Computed values

We ran LDA (VWN) on Hf3GeO [Cmcm, No. 63] and found that its near-Fermi-level density of states (DOS, window half-width ≈ 0.2 eV) is 0.310 states/eV per atom.

When C4N5Se3 [P-1, No. 2] is calculated with r2SCAN (remark: doubtful: it includes the strain energy of another functional's geometry), the formation energy per atom is 0.48 eV atom⁻¹.

When PbSnSe2 [Amm2] (+1% uniaxial strain along [010]) is calculated with r2SCAN+rVV10, the volume per atom is 27.6 A^3/atom.

When Co6Mn5Fe [C2/m, No. 12] is calculated with HSE06 (remark: doubtful: it relaxed to a cell whose proportions differ from the given one's by over 8%), the volume per atom is 13.7 A^3/atom.

We ran r2SCAN-L on LaCu5 [F-43m, No. 216] and found that its near-Fermi-level density of states (DOS, window half-width ≈ 0.2 eV) is 0.530 states/eV per atom.

When NaCuSe [P6_3/mmc, No. 194] is calculated with LDA, the frequency of the lowest Γ-point optical mode (negative values denote imaginary frequencies) is 51.71 1/cm.

When Mg4IrPdIn2 [P-6m2, No. 187] is calculated with r2SCAN, the formation energy per atom is -0.41 eV atom⁻¹.

We ran LDA on MgGa2O4 [R3m] and found that its calculated E_gap is 2.51 eV.

We ran r2SCAN on wolframite-type InVO4 (+2.4% biaxial strain in the (001) plane, other dimensions held) and found that its calculated smallest valence-to-conduction band gap at the same k-point is 1.938 eV.

When Ta2SnTe4 [Imm2, No. 44] is calculated with MS2 (remark: doubtful: it includes the strain energy of another functional's geometry), the formation energy per atom is -0.26 eV atom⁻¹.

We ran PET-OMat-S (machine-learned potential) on BaSr2CaS4 [Cmmm] (-3% biaxial strain in the (001) plane) and found that its volume per atom is 27.0 A^3/atom.

We ran PET-OMAD-S (machine-learned potential) on Nb2MoGa2 [P4/mbm, No. 127] and found that its volume per atom is 15.9 A^3/atom.

We ran rVV10 on CFN [Pmmn, No. 59] and found that its volume per atom is 16.7 A^3/atom.

We ran MN15-L on CaLaPt2Ni6B2 [P6/mmm, No. 191] and found that its reflectance (589 nm) is 54.60 %, its refractive index n (λ = 589 nm) is 3.321, its extinction coefficient κ (λ = 589 nm) is 3.255, its refractive index n (λ = 193 nm) is 1.327 and its extinction coefficient κ (λ = 193 nm) is 1.781.

When Zn4N [Pm-3m, No. 221] is calculated with r2SCAN, the formation energy per atom is 0.37 eV atom⁻¹.

When PdNi3Ge2 [P4mm, No. 99] is calculated with LDA, the volume per atom is 12.3 A^3/atom.

When Rh3AgCu2Al2 [Pmmm, No. 47] is calculated with r2SCAN, the formation energy per atom is -0.46 eV atom⁻¹.

We ran PBEsol on HgSe [I-43m, No. 217] and found that its near-Fermi-level density of states (DOS, window half-width ≈ 0.2 eV) is 0.137 states/eV per atom.

When CdCrF6 [R-3, No. 148] is calculated with HSE06, the calculated E_gap is 3.17 eV.

We ran PBEsol on YbAg2P2 [P-3m1, No. 164] and found that its K0 is 89 GPa.

When Mo3Pt4Co [Cmm2] is calculated with HSE06 (remark: without LO-TO splitting), the ω_max(Γ) is 237 1/cm.

When Cs4IrS4 [C2/m, No. 12] is calculated with TASK (remark: not the ground state), the magnetic moment per atom is 0.33 μB/atom.

We ran PET-OMat-S (machine-learned potential) on NbVN2 [Fdd2, No. 43] and found that its formation energy per atom is -1.13 eV atom⁻¹.

We ran MS-B86bl on MnCo2Pb [Fm-3m, No. 225] (-0.75% uniaxial strain along [001]) and found that its magnetic moment per atom is 1.33 μB/atom.